DFT results

In experiments on unstrained HfO2 (phase not stated), the band gap is 5.93 eV. With DFT-r2SCAN, we obtain for HfO2 [I4_1/amd, tetragonal] (same cell size and shape as AmO2) a theoretical band gap of 4.35 eV.

Calculations on CsCaClBr2 [Cmcm] with DFT (LDA) yield a mean atomic volume of 31.4 Å3/atom.

With DFT-r2SCAN, we obtain for HfVMo2N2 [Amm2, orthorhombic] a mean density of states in a window of roughly ±0.2 eV centred on EF of 0.655 states/eV per atom.

With DFT-PBEsol, we obtain for PuIn3 [P4/mmm, tetragonal] (ε_biax = +1.6% in the (001) plane) (remark: not the ground state) a net magnetic moment μ of 0.00 Bohr magnetons per atom.

With WC, we obtain for Y3Rh2Pt [P4/mmm, tetragonal] (remark: doubtful) a mean density of states in a window of roughly ±0.2 eV centred on EF of 0.430 states/eV per atom.

Calculations on Ir2B3 [P6_3/mmc, hexagonal] with DFT-PBEsol yield a mean atomic volume of 10.0 Å3/atom.

Calculations on Nb3Ru6AlAg2 [Immm, orthorhombic] with TM (remark: doubtful: the average over energy may be far from the value at the Fermi level itself, and can even change the other way) yield a mean density of states in a window of roughly ±0.4 eV centred on EF of 0.861 states/eV per atom.

With optB88-vdW, we obtain for NiCuAl2 [P4/mmm] (-1% biaxial strain in the (001) plane) a mean density of states in a window of roughly ±0.2 eV centred on EF of 0.230 states/eV per atom, an average band velocity magnitude at EF of 9.097 10⁵ m/s, an E(ε) − E(0) of 1.073 meV atom⁻¹ and a direction-averaged in-plane stress σip (positive for tension) of -1.372 GPa.

With rev-vdW-DF2, we obtain for LiYO2 [P4/nmm, tetragonal] a C33 of 236.0 GPa, a C44 of 5.57 GPa, a median optical transition energy E_med of 8.461 eV and a Poisson's ratio (Voigt–Reuss–Hill average) of 0.376.

Calculations on LiBGeS4 [I-4] (I-4 order with 100% unlike pairs) with DFT-r2SCAN yield a mean atomic volume of 19.1 Å3/atom.

With DFT-PBEsol, we obtain for Be4HgTe5 [I-4m2, tetragonal] an aggregate shear-wave velocity VS of 2.303 km/s and a ΘD (elastic) of 263.1 K.

With HSE06+D3(BJ), we obtain for InGaSeTe [P-6m2, hexagonal] a conduction-band effective mass of 0.10 m_e.

Calculations on TiSi2O6 [C2, monoclinic] with rigid-ion Morse (force field) yield a mean atomic volume of 14.4 Å3/atom.

Calculations on Ca3Hg [Cmcm, orthorhombic] with DFT-r2SCAN yield a mean atomic volume of 35.4 Å3/atom.

With DFT-HSE06, we obtain for SrAuSi2 [Cmcm, orthorhombic] a mean density of states in a window of roughly ±0.2 eV centred on EF of 0.297 states/eV per atom.

Calculations on InSnO3 [P-31m] with DFT-PBEsol yield a conduction-band effective mass of 0.20 m_e.

With AM05, we obtain for NiCu3 [Pmm2] a mean density of states in a window of roughly ±0.2 eV centred on EF of 0.579 states/eV per atom and an average band velocity magnitude at EF of 4.386 10⁵ m/s.

Calculations on MgHg2Te3 [P-3m1, trigonal] (same cell size and shape as CdHg2Te3) with DFT-HSE06 yield a theoretical band gap of 0.00 eV.

Calculations on HfSn2S4Se2 [P-3m1, trigonal] with DFT (LDA) yield a median optical transition energy E_med of 4.219 eV.

Calculations on Na2ScPSe2S2 [P2/m, monoclinic] with PET-MAD-S 1.6 (machine-learned potential) yield a mean atomic volume of 21.1 Å3/atom.

Calculations on Sn4Cd4Te3Se5 [Cmm2, orthorhombic] with DFT-HSE06 yield a theoretical band gap of 0.60 eV.

Calculations on SeBr3 [Cm, monoclinic] with PBEsol+D3 (remark: doubtful) yield a conduction-band effective mass of 1.79 m_e.

Calculations on Ca3GeO5 [P-43m, cubic] with DFT-PBEsol yield a mean atomic volume of 14.2 Å3/atom.

With v2-sregTM, we obtain for pyrochlore Ca2Ta2O7 ([111] axis strained uniaxially by +0.8%) a theoretical band gap of 2.58 eV.